Calculated properties

orthorhombic boric oxide (B2O3) (Aea2) / r2SCAN / electronic part of the relative permittivity at the r²SCAN level: 2.94